Computed values

At the r2SCAN+rVV10+SOC level, ordered W0.5Mo0.5N [P3m1, no. 156] shows an enthalpy of formation of -0.2 eV/atom.
At the DFT (LDA) level, WRuO4 [Cmmm] (remark: doubtful: it includes the strain energy of another functional's geometry) shows an enthalpy of formation of -1.9 eV/atom.
According to SCAN, B1 ScS (remark: doubtful: it includes the strain energy of another functional's geometry) has an enthalpy of formation of -2.1 eV/atom. Experimentally, ScS (Fm-3m) has a formation enthalpy of -2.14 eV/atom (NaCl type, 298 K).
According to optB88-vdW, BaSO3 [Pnma, no. 62] (remark: doubtful: it includes the strain energy of another functional's geometry) has an enthalpy of formation of -2.4 eV/atom. Experimentally, BaSO3 (P21/m) has a formation enthalpy of -282.5 kcal/mol (298 K).
According to SevenNet-l3i5 (machine-learned potential), CdHgZnTe3 (cadmium mercury zinc telluride) [Imm2, no. 44] has an enthalpy of formation of -0.4 eV/atom.
At the SevenNet-l3i5 (machine-learned potential) level, the Y-Ir-Al compound YIrAl [Imma, no. 74] shows an enthalpy of formation of -0.9 eV/atom.
According to PET-OMAD-S (machine-learned potential), LiCu2VS4 (lithium copper vanadium sulfide) [P-42m, no. 111] has an enthalpy of formation of -0.8 eV/atom.
According to DFT-PBEsol, In3Ga2P2As3 [R3m] has an enthalpy of formation of -0.2 eV/atom.
According to PBE+D3, SnCuO2 [P4mm] (remark: doubtful: it includes the strain energy of another functional's geometry) has an enthalpy of formation of -0.8 eV/atom.
At the DFT-PBEsol level, Sn4SiCGe4 [Imm2, no. 44] shows an enthalpy of formation of 0.3 eV/atom.
At the DFT-PBE level, the Zr-Co-Fe-In compound Zr2CoFeIn [Cmmm, no. 65] shows an enthalpy of formation of -0.3 eV/atom.
According to SCAN, a 2D form of In5GaSe6 (indium gallium selenide) (remark: doubtful: it includes the strain energy of another functional's geometry) has an enthalpy of formation of -0.6 eV/atom.